{"compound": "rhombohedral Bi₂Sn₃Te₂S₄", "space_group": "R-3m", "system": "holes", "method": "r²SCAN + SOC", "remark": "The undoped crystal's own electrons and holes change the coefficient by 10 μV/K or more up to 10¹⁹ per cm³ at 300 K, up to 10²⁰ at 600 K and up to 10²⁰ at 900 K, and the second set's often at heavier doping and lower temperature too. Those values hang on the gap, and on giving electrons and holes the same relaxation time. r2SCAN usually makes a gap too narrow. HSE06 gives these bands a gap of 0.12 eV", "S at carrier concentration 1e+18 cm⁻³ and T = 300 K [uV/K]": 83, "S at carrier concentration 1e+19 cm⁻³ and T = 300 K [uV/K]": 206, "S at carrier concentration 1e+20 cm⁻³ and T = 300 K [uV/K]": 136, "S at carrier concentration 1e+21 cm⁻³ and T = 300 K [uV/K]": 27}
{"compound": "CaSn4Te5", "space_group": "I4/mmm", "system": "electrons", "method": "HSE06 + SOC", "S at carrier concentration 1e+18 cm⁻³ and T = 300 K [uV/K]": -334, "S at carrier concentration 1e+19 cm⁻³ and T = 300 K [uV/K]": -161, "S at carrier concentration 1e+20 cm⁻³ and T = 300 K [uV/K]": -69, "S at carrier concentration 1e+21 cm⁻³ and T = 300 K [uV/K]": -40}